Compound & Space group & Case & Functional & Remark & Result \\
\hline
BiAuNaCs & Ama2, no. 40 & - & r2SCAN & - & lowest q = 0 optical phonon frequency ν_opt (minus sign if imaginary) 23.37 cm-1 \\
CuMoTiHf & P4mm, no. 99 & fixed HfTiMoPd cell & r2SCAN & - & lowest q = 0 optical phonon frequency ν_opt (minus sign if imaginary) 97.47 cm-1 \\
Cd7MgSSe7 & P3m1, no. 156 & (0001) plane strained biaxially by -1% & HSE06 & - & lowest q = 0 optical phonon frequency ν_opt (minus sign if imaginary) 18.01 cm-1 \\
ZnIrMo & P4mm, no. 99 & - & HSE06 & - & lowest q = 0 optical phonon frequency ν_opt (minus sign if imaginary) 78.86 cm-1 \\
orthorhombic lanthanum gallate & Pnma, no. 62 & - & PET-MAD-S 1.6 (machine-learned potential) & - & lowest q = 0 optical phonon frequency ν_opt (minus sign if imaginary) 53.96 cm-1 \\
La3SbBi2 & P-3m1, no. 164 & - & HSE06 & - & lowest q = 0 optical phonon frequency ν_opt (minus sign if imaginary) 62.33 cm-1 \\
CsCl-type PdMn & - & [110]–[001] shear strain: +1.8% & r2SCAN & not the ground state & lowest q = 0 optical phonon frequency ν_opt (minus sign if imaginary) 196.8 cm-1 \\
β1-AlCu3 & - & +2% strain along the [001] axis, no transverse cell relaxation & HSE06 & - & lowest q = 0 optical phonon frequency ν_opt (minus sign if imaginary) 144.9 cm-1 \\
NiV & Cmmm, no. 65 & - & SevenNet-l3i5 (machine-learned potential) & - & lowest q = 0 optical phonon frequency ν_opt (minus sign if imaginary) 14.26 cm-1 \\
ordered TiSi0.5Ge0.5 & Cmmm, no. 65 & - & PBEsol & - & lowest q = 0 optical phonon frequency ν_opt (minus sign if imaginary) 63.72 cm-1 \\
ZnPtLa2 & Amm2, no. 38 & - & PBEsol & - & lowest q = 0 optical phonon frequency ν_opt (minus sign if imaginary) 59.56 cm-1; λ 0.775; electron mean free path at 300 K 2.324 nm \\
gray selenium & - & - & rVV10 & doubtful: it relaxed to a cell whose proportions differ from the given one's by over 8% & lowest q = 0 optical phonon frequency ν_opt (minus sign if imaginary) 113.4 cm-1 \\